When an O atom (bonded to 2 In, 1 Ga and 1 Zn at 1.93 to 2.24 Å) in a-InGaZnO4 (cooling rate 3 K/ps) (quenched, defect-free, sample ID 5) is calculated with r2SCAN with semicore states (remark: such values missed their lab check; a learned potential made the glass; the sign means little, as η is near 1), the C_Q(¹⁷O) is -1.96 MHz.